First-principles data

## NbC (space group Fm-3m), added Ir atom, having taken the site of one C, which it pushed off
DFT (r2SCAN) results
Bader charge of Ir: -1.17 e
magnetic moment of Ir: 0 μB
relaxation volume: 21.5 Å³
shortest Ir-C distance: 2.07 Å
shortest Ir-Nb distance: 2.45 Å

## MoP (space group P-6m2, No. 187), Ir diffusion via vacancies, P-site substitutional–vacancy pair, vacancy also on the P site
DFT (r2SCAN) results
Bader charge of Ir (at the transition state): -0.89 e
magnetic moment of Ir (at the transition state): 0 μB
relaxation volume (at the transition state): 3.4 Å³
shortest Ir-Mo distance (at the transition state): 2.51 Å
shortest Ir-P distance (at the transition state): 3.16 Å

## clean (111) surface of iridium, surface Ir atom (bonded to 9 Ir, and to O of the adsorbate; 0.1 Å above the adsorbate-free surface's top heavy atom; one of 3 alike) beside intact adsorbed Ti(OMe)4, 0.98 nm⁻² coverage
r2SCAN on r2SCAN+rVV10 geometries results
Bader charge of Ir (ground state): 0.17 e
Bader charge of Ir (with the core hole, counting its charge): 0.00 e
range of the initial-state Ir 4f7/2 shifts over the like atoms (highest less lowest): 0.08 eV

## added Ir atom in a-Zn2SiO4, charge state -1, averaged over the lowest-energy site in each cell
DFT (r2SCAN) results
remark: a learned potential made the glass
Bader charge of Ir: -0.07 e
net spin moment: 0.0 μB

## extra iridium atom in CH2-bridged organosilicate glass (SiCOH) with a CH2 bridge fraction of 0.25, q = +1, cell-to-cell mean
DFT (r2SCAN) results
remark: the glass is a bond-switching model; a saddle is unconfirmed
Bader charge of Ir (at the transition state of migration): 0.39 e
net spin moment (at the transition state of migration): 0.0 μB
distance from Ir to its nearest atom (at the transition state of migration): 1.92 Å
strain energy of the glass (at the transition state of migration): 1.89 eV

## AlCTi2 (space group P6_3/mmc, No. 194), Ir diffusion via vacancies, Al-site substitutional–vacancy pair, vacancy also on the Al site
DFT (r2SCAN) results
Bader charge of Ir (at the transition state): -2.99 e
magnetic moment of Ir (at the transition state): 0 μB
relaxation volume (at the transition state): -1.7 Å³
shortest Ir-Al distance (at the transition state): 2.53 Å
shortest Ir-Ti distance (at the transition state): 2.71 Å

## MoSi2 (space group I4/mmm, No. 139), Ir diffusion via vacancies, begun from Ir on an Si site and an Si vacancy, lowest pair configuration with Ir relocated to an Mo site
DFT (r2SCAN) results
Bader charge of Ir (at the transition state): -1.08 e
magnetic moment of Ir (at the transition state): 0 μB
relaxation volume (at the transition state): 3.7 Å³
shortest Ir-Si distance (at the transition state): 2.49 Å
shortest Ir-Mo distance (at the transition state): 2.50 Å

## CMo2 (space group Pbcn, No. 60), interstitial Ir atom (Ir_i)
DFT (r2SCAN) results
Bader charge of Ir: -0.75 e
magnetic moment of Ir: 0 μB
relaxation volume: 17.6 Å³
shortest Ir-C distance: 2.26 Å
shortest Ir-Mo distance: 2.29 Å

## TaSi2 (space group P6222), Ir on Si's site
DFT (r2SCAN) results
Bader charge of Ir: -1.43 e
magnetic moment of Ir: 0 μB
relaxation volume: 5.1 Å³
shortest Ir-Si distance: 2.50 Å
shortest Ir-Ta distance: 2.68 Å

## CZr (space group Fm-3m, No. 225), Ir-on-C substitution (Ir_C)
DFT (r2SCAN) results
Bader charge of Ir: -1.65 e
magnetic moment of Ir: 0 μB
relaxation volume: 16.4 Å³
shortest Ir-Zr distance: 2.53 Å

## added Ir atom in a-SrTiO3, charge state +1, averaged over the lowest-energy site in each cell
DFT (r2SCAN) results
remark: a learned potential made the glass
Bader charge of Ir: 0.50 e
net spin moment: 0.0 μB

## RhSi (space group Pnma), Ir migration by the vacancy mechanism, on Rh's site, paired with a vacancy of Rh, axes b < a < c
DFT (r2SCAN) results
Bader charge of Ir (in the lowest state): -1.55 e
magnetic moment of Ir (in the lowest state): 0 μB
relaxation volume (in the lowest state): -3.0 Å³
shortest Ir-Si distance (in the lowest state): 2.41 Å
shortest Ir-Rh distance (in the lowest state): 2.91 Å